compound, symmetry, theory, magnetic moment [μB/atom]
EuZn2SiGe, No. 63, DFT (PBEsol), 1.4